Calculated properties

r2SCAN predicts that the N interstitial in hexagonal TaSi2 (tantalum disilicide) [#180] (energetically preferred site, N with 2 Si and 1 Ta neighbors, referenced to N2 gas) (remark: not checked against measurements) has a dissolution energy neglecting zero-point vibrations of 1.77 eV and a ZPE-corrected solution energy of 1.81 eV. PBEsol on r2SCAN geometries gives an extra Pd atom in amorphous Ta50N32O18 (relaxed from the largest voids, mean over sites) (remark: not checked against measurements; a learned potential made the glass; the glass settled further at some sites) an E_sol vs. bulk Pd of 0.87 eV. r2SCAN gives Nb-site Ag in hexagonal NbSi2 (niobium disilicide) [#180] (remark: not checked against measurements) a dissolution energy of Ag with elemental bulk Ag and Nb as reference states of 4.10 eV. DD-PBE0 on r2SCAN geometries predicts that an extra gold atom in fluorosilicate glass (SiOF) with F content of 7% (total charge -1, EF halfway between the band edges, sample mean over cells with the metal at each cell's lowest-energy site) (remark: not checked against measurements; the glass is a bond-switching model) has a solution energy (atomic Au reference) of 2.21 eV. PBEsol on r2SCAN geometries predicts that Al-site Ru in tetragonal NbAl3 (niobium trialuminide) [#139] (most favorable crystallographically distinct site) (remark: not checked against measurements) has a dissolution energy of Ru with elemental bulk Ru and Al as reference states of 1.22 eV. RPBE on r2SCAN geometries predicts that Si-site Ir in orthorhombic RhSi (rhodium monosilicide) [#62] (remark: not checked against measurements; may not be converged with the cell's size) has a dissolution energy of Ir with elemental bulk Ir and Si as reference states of 3.47 eV. r2SCAN gives Ni-site Al in cubic Ni3Si (trinickel silicide) [#221] (chemical-potential range limited by precipitation of the pure elements or by vacancies forming spontaneously, without other compounds as competing phases) (remark: not checked against measurements) a heat of solution of bulk aluminum at the Ni-rich limit of -0.49 eV and a heat of solution of bulk aluminum at the Si-rich limit of -1.07 eV. PBEsol on r2SCAN geometries predicts that Sn on C's site in Mo2C [Pbcn] (remark: not checked against measurements) has a heat of solution of tin (references: bulk Sn, diamond-phase carbon) of 7.52 eV.